Within r²SCAN + one-dimensional multiphonon theory with HSE06 coupling, the Li-Zn pair (LiGa–ZnGa) in GaN (net spin 2 μB at charge -1 and 1 μB at charge -2) (remark: the pair isn't bound at some charges; from an extrapolated curve; near or past the s-wave limit, so it only shows fast capture; such values missed their lab check badly, and real capture can be far faster) is found to have a σ_p(T = 300 K) for direct multiphonon capture of a hole at a defect of charge -2 of 1.4e-14 cm².

Mg on Hf's site next to Ti on Hf's site in monoclinic HfO2 [P21/c] (net spin 0 μB at charge 0 and 1 μB at charge -1, in a metastable form at charge -1) was studied in DD-r²SCAN + one-dimensional multiphonon theory with HSE06 coupling (remark: one charge is never the lowest (negative U); from an extrapolated curve; such values missed their lab check badly, and real capture can be far faster), where its direct non-radiative multiphonon capture cross-section for electrons at 300 K, defect initially in charge state 0 equals 4.9e-19 cm².

The F interstitial (F_i) in cubic In2O3 (net spin 2 μB at charge +1 and 1 μB at charge 0) was studied in DD-r²SCAN + one-dimensional multiphonon theory with HSE06 coupling (remark: the same atoms are lower as another defect; the host also self-traps holes; from an extrapolated curve; near or past the s-wave limit, so it only shows fast capture; such values missed their lab check badly, and real capture can be far faster), where its σ_p(T = 300 K) for direct multiphonon capture of a hole at a defect of charge 0 equals 8.6e-15 cm².

Within r²SCAN + one-dimensional multiphonon theory with HSE06 coupling, the Sb-Si pair (Sb_Si–Si_i) in Si (net spin 1 μB at charge 0 and 0 μB at charge -1) (remark: it has rearranged away from the named sites; other routes probably dominate; such values missed their lab check badly, and real capture can be far faster) is found to have a direct non-radiative multiphonon capture cross-section for electrons at 300 K, defect initially in charge state 0 of 2.1e-17 cm².